Computed values

| Crystal | Symmetry | System | Method | Calculated band gap [eV] |
|---|---|---|---|---|
| W₄Se₅Te₃ | Pm | - | r²SCAN+D3(BJ) | 1.0 |
| CoPtSi₂ (cobalt platinum silicide) | Pm | at 12 GPa | r2SCAN | 0.0 |